crystal; symmetry; case; functional; remark; result
a-Al2O3 (7.2 OH/nm²); -; "bis(cyclopentadienyl)dihydridomolybdenum adsorbed on a full inhibitor layer of bis(dimethylamino)dimethylsilane (bound by SiMe2(NMe2)2 + H* → SiC4H12N* + C2H7N; 1.8 per nm²), 1.11 nm² cell, gas at 10 Pa"; transition-state theory on rev-vdW-DF2//r²SCAN+rVV10; "not checked against measurements; one patch of a glass that a learned potential made; the slab has a lower form; with estimated vibrations"; log₁₀ of the equilibrium fractional surface coverage of the undissociated molecule at 250 °C, reactions excluded -8.7
the reaction CH3C(C)CCH* → CH3CC* + CHC* on Ru(0001); -; -; rev-vdW-DF2; not checked against measurements; energy change of the surface reaction, each species adsorbed on its own 0.06 eV
gaseous Pt(OAc); -; name: (acetato)platinum; binary-encounter-Bethe (BEB) theory on Hartree-Fock orbitals with an ωB97M-V threshold; "not checked against measurements; its ionization threshold is unsure; Hartree-Fock's electronic state may differ from DFT's"; "maximum total electron-impact ionization cross section 13.4 Å²; incident electron energy at maximum ionization cross section 84 eV"
the gas-phase dissociative ionization e⁻ + HCO → CO⁺ + H + 2 e⁻; -; -; PBE0-D3(BJ)//ωB97X-D3(BJ); not checked against measurements; thermochemical threshold at 0 K 14.84 eV
adsorbed Si2H6 on Si-terminated tetragonal WSi2(112); -; -; detailed balance with unit sticking on r²SCAN+rVV10//rev-vdW-DF2; the same calculation in rev-vdW-DF2 missed its lab check on binding energies; "log10(k_des/s⁻¹) at 200 °C 11.5; log10(k_des/s⁻¹) at 300 °C 12.0; log10(k_des/s⁻¹) at 400 °C 12.4"
Al2Sc; Fd-3m, cubic; stoichiometric crystal; PBEsol + transition-state theory with r²SCAN vibrations; "the same calculation in r2SCAN missed its lab check on diffusion in compounds; a lower path may exist"; "diffusion activation energy Q of Sc for net transport, not tracer diffusion, at 300 °C 3.02 eV; log10 of the mass-transport (non-tracer) diffusion coefficient of Sc in cm²/s at 100 °C -41.9; log10 of the mass-transport (non-tracer) diffusion coefficient of Sc in cm²/s at 300 °C -27.8; log10 of the mass-transport (non-tracer) diffusion coefficient of Sc in cm²/s at 400 °C -23.8"
the reaction AlH(CH3)Br* → AlH(CH3)* + Br* on Al-terminated Al3Ta(110); -; -; RPBE//rev-vdW-DF2; this method puts whole depositions too far uphill; energy change of the surface reaction, each species adsorbed on its own 0.29 eV
β-Si3N4(0001) with NH2 and NH coverages of 6.0 and 6.0 nm⁻²; -; "etch step (*N)2HfF2 + HCl(g) → (*N)HfClF2 + *NH (HCl breaking the Hf-N back bond; once the site has reacted with 1 HF; Hf in place of the reacting Si atom; the site also has a dative bond to *NH; the site also has a dative bond to *NH2), 1.50 nm² cell"; RPBE//r²SCAN+rVV10; "not checked against measurements; other bonds change too"; reaction energy ΔE at the best site identified (product minus isolated reactants) -0.95 eV
interstitial B at the coincidence interface of C54 TiSi2(001) with Si-terminated 3C-SiC(111); -; one solute atom per 0.59 nm², matched at 3:7 surface cells, rotated by 10.7°, SiC strained by 1.6% and 1%, with a the shortest axis and c the longest; DFT (r2SCAN); "not checked against measurements; an idealized interface, with no sites tried inside the SiC; a lower, rearranged form isn't counted; includes a transfer of charge that parted faces wouldn't have"; ΔEFS of an interstitial solute, bulk TiSi2 site to SiC fracture surface (negative if bound) -1.20 eV
polar orthorhombic (Pca21) ZrO2 with Gd on 6.25% of the cation sites, Ce on 3.12% of the cation sites and compensating vacancies on 1.56% of the O sites; -; stress-free, one quasi-random Zr29Gd2CeO63 cell, single domain, axis 1 the long one and 3 along the polarization as counted from fluorite; r²SCAN+rVV10; -; "clamped-ion piezoelectric constant e33 0.59 C/m²; piezoelectric tensor component e33, internal-displacement contribution -2.09 C/m²; clamped-ion C33 411 GPa"
In2Bi; P63/mmc; r2SCAN structure; r²SCAN + Boltzmann transport with a constant mean free path; "this method missed its lab check; without dispersion, so weakly bound layers or chains may lie too far apart"; "apparent carrier concentration from the magnitude of the mean Hall coefficient at 295 K 1.51 ×10²² cm⁻³; 295 K Hall mobility per nm of MFP 3.02 cm²/Vs"
hydroxylated m-HfO2(-111) slab with 2.3 singly coordinated and 2.3 bridge-bonded OH groups per nm² of surface; -; "surface Hf atom (bonded to 7 O; 1.8 Å below the adsorbate-free surface's top heavy atom) beside reacted CF3COOH (split into C2F3O2 (on Hf) and H (on O)), coverage 0.76 per nm²"; HSE06 ΔSCF on r²SCAN+rVV10 geometries; "its lab check passed, but had no case like this; other products may be lower; less sure for a transition metal in a compound"; Hf 4f7/2 binding energy shift relative to the substrate peak 0.19 eV
Ca–Pt pair (neutral atoms, isolated); -; lowest electronic state found, relative to the separate atoms; scalar-relativistic PBE0; "not checked against measurements; lacks spin-orbit coupling, which matters here"; "interaction energy ΔE_int at 1 Å 144.1 eV; interaction energy ΔE_int at 1.1 Å 89.35 eV; interaction energy ΔE_int at 1.2 Å 55.20 eV; interaction energy ΔE_int at 1.3 Å 33.46 eV; interaction energy ΔE_int at 1.4 Å 19.59 eV; interaction energy ΔE_int at 1.5 Å 10.78 eV"
GaN(0001), with NH2 on three in four of the top Ga atoms and NH3 on the rest, after replacing 8.6 NH2 per nm² by F; -; 1.05 nm² cell; r²SCAN+rVV10; the polar slab has an unscreened field; "q_F from Bader charge analysis, averaged over added F with 1 Ga in the first coordination shell -0.76 e; mean F-Ga bond length for added fluorine bonded to 1 Ga 1.783 Å"
the gas-phase reaction Rh(EtCp)(cod) → RhH(cod) + cyclo[C(CHCH3)CHCHCHCH]; -; cod: 1,5-cyclooctadiene; r²SCAN-D4//PBE0-D3(BJ); not checked against measurements; enthalpy of reaction at 298 K 308.5 kJ/mol
amorphous SiO2 with 4.1 Si-CH3 groups/nm²; -; Al atom (bonded to 3 Cl, and to O of the surface) of intact adsorbed AlCl3, coverage 0.69 per nm²; PBEsol ΔSCF on r²SCAN+rVV10 geometries; "not checked against measurements; one small patch, and a learned potential made the glass"; XPS chemical shift of Al 2p3/2 vs. Al bonded to 3 Cl in AlCl3(g) -2.57 eV